Computed values

Compound & Symmetry & System & Method & Remark & Result \\
\hline
YSc2GaO & Cmcm & - & HSEsol+SOC & - & theoretical band-gap energy 0.00 eV \\
LiAg3Cu2P2S8 & C2 & - & GGA-PBEsol & - & ΔEf -0.37 eV/atom \\
Sc6P3As2Sb & P-1 & Sr substituting for Sc (next to 2 As, 3 P and 1 Sb), 1 in 18 & GGA-PBEsol & - & substitutional energy 1.75 eV \\
La2AgAu3Sn4 & P-4m2 & neutral Au on the La site, 30-atom cell, from the pure elements & optPBE-vdW & doubtful: it includes the strain energy of another functional's geometry & E_f 3.44 eV \\
Ti2Sn2S5Se3 & Cm & As-on-S substitution (site 3 of 4), 1 in 10 & r²SCAN & - & unit cell dimension a 12.83 Å; lattice parameter b 7.477 Å; lattice constant c 7.280 Å; average nearest-neighbor distance at the 3-coordinate dopant site 2.471 Å; relative change in mean atomic volume 5.011 % \\
Sr2Zn3Ga4Si & P-4m2 & - & BEEF-vdW & - & density of states within about 0.4 eV of the Fermi energy 0.339 states/eV per atom \\
L12 TaRh3 & - & Y-on-Ta substitution, 1 in 8 & GGA-PBEsol & - & density of states within about 0.4 eV of the Fermi energy 0.660 states/eV per atom \\
CuTiGe & I4/mmm & Ga-on-Ge substitution, 1 in 18 & GGA-PBEsol & - & density of states within about 0.4 eV of the Fermi energy 0.453 states/eV per atom \\
Ca2CoCuO4 & Cmmm & - & SCAN+rVV10 & doubtful: the run may have ended in a false, metastable or unconverged electronic or spin state & magnetic moment per atom 0.39 μ_B/atom \\
LaOAt & P4/nmm & - & rev-vdW-DF2 & - & electron effective mass 0.94 m₀ \\
LaSc2Zn & P4/mmm & - & r²SCAN & - & unit cell dimension a 3.377 Å; lattice constant c 8.665 Å \\
AgAu3Sn & Cm & - & PET-OMat-S (machine-learned potential) & - & Debye temperature derived from elastic moduli 124.1 K \\